First-principles data

DFT (r2SCAN) gives LaNdThAl6 in No. 164 a formation enthalpy of -0.51 eV atom⁻¹.
DFT (r2SCAN) predicts that BeScAlO4 in No. 62 has a calculated density of 3.66 g/cm^3, an energy above the lowest-energy combination of other phases of 1 meV atom⁻¹ and a cohesive energy per atom of 6.67 eV atom⁻¹.